DFT results

* SrPd2SbAs [I4/mmm]: r2SCAN Fermi-level density of states 0.40 per eV per atom
* Fr4ICl3 [Cmmm]: r²SCAN+rVV10 average Bader volume per Fr atom 45.9 Å^3, average Bader volume per I atom 59.4 Å^3, average Bader volume per Cl atom 41.0 Å^3